First-principles data

When Cd$_{2}$MgO$_{6}$Zn$_{3}$ [Pmmm, #47] is calculated with MACE-MPA-0 (machine-learned potential) (remark: doubtful: the cell and its end members may not have kept one structure), the alloy formation enthalpy from the Pmmm parent compounds MgZnO$_{2}$ and CdZnO$_{2}$ is 51.93 meV per atom.